DFT results

At the r2SCAN meta-GGA level, nickel substituting for silicon at the Σ5 (310)[001] symmetric tilt grain boundary in fluorite NiSi2 (replacing Si at a distance of 1.0 Å from the grain-boundary plane, 0.92 nm² per antisite atom) (remark: not checked against measurements) shows a bulk-to-segregation-site energy difference for the solute, substitutional in bulk NiSi2 as reference (negative = exothermic segregation) of 0.61 eV.